First-principles data

When a sheet of IIn₂Sb (P6₃mc) (2 layers) is calculated with LDA (remark: doubtful), the electron affinity (EA) is 4.09 eV. We ran HSE06 on 4H-SnS2 (P63mc) and found that its computed minimum vertical band gap is 2.274 eV. Measurements on SnS2 (CdI2 type, P-3m1) find a smallest direct gap of 2.88 eV (single crystal, forbidden direct transitions, optical absorption). We ran WC on AgCu₂Sn (Pmm2) and found that its DOS within ~0.4 eV of E_F is 0.263 states/eV per atom. We ran PBEsol on a (010) film of HfZrSi2 (about 11 Å thick (on the ordered crystal's own axes)) and found that its electron work function is 3.92 eV. We ran PBEsol on the CoMnNiPt (110) surface (Pmm2) (6.4 Å film) and found that its electron work function is 5.01 eV. When V substituting for Zr (site 2 of 2) in HfZr3O8 (Pmm2) (1 in 6) is calculated with PBEsol, the substitution energy E_sub is 4.00 eV. We ran PBEsol on Al₂As₃Ga₂P (Amm2) and found that its polycrystalline shear modulus in the Voigt-Reuss-Hill approximation is 42.97 GPa and its modulus of elasticity (Hill average) is 108.1 GPa. When a sheet of Mo3S5Se (Cm) (2 layers) is calculated with LDA (remark: doubtful), the E_vac − E_VBM is 5.53 eV. When a sheet of In₂Sb₂Se₃Te₃ is calculated with PBE, the mixing energy relative to isostructural InSbTe₃ and InSbSe₃ sheets is 17.69 meV atom⁻¹. When the Ga₃InP₄ (010) surface (Cm) (7.8 Å film) is calculated with PBEsol, the ⟨d_NN⟩ is 2.355 Å, the slab thickness d between the centres of the outermost atoms is 6.607 Å and the min. internuclear distance is 2.316 Å. We ran PBEsol on the point defect N(O) in CuORb (I4/mmm) (8.33% N) and found that its a is 9.412 Å, its c-axis lattice parameter is 5.777 Å, its average distance from the impurity site to the 2 nearest atoms is 1.783 Å and its relative change in volume per atom is 0.853 %. When YLuSi2O7 (C2) is calculated with PBEsol, the a is 6.798 Å, the b-axis length is 8.884 Å and the c-axis lattice parameter is 4.732 Å. We ran PBE on the fcc platinum (110) surface (5.6 Å film) and found that its ⟨d_NN⟩ is 2.691 Å, its slab thickness d between the centres of the outermost atoms is 3.972 Å and its min. internuclear distance is 2.691 Å. We ran PBEsol on the point defect Teᵢ× in HgSeTeZn (R3m) (28-atom cell) and found that its maximum host-atom displacement Δr_max is 2.376 Å. We ran revPBE on the CuNi (100) surface (C2/m) (16.2 Å film) and found that its DOS within ~0.2 eV of E_F is 1.091 states/eV per atom, its spin polarisation of the electronic states near the Fermi level is -50.43 % and its max. atomic spin moment m_s is 0.366 μB. We ran PET-OMat-S (machine-learned potential) on Al2GaTe2S2 (Pm) and found that its formation energy from the elements is -0.49 eV atom⁻¹.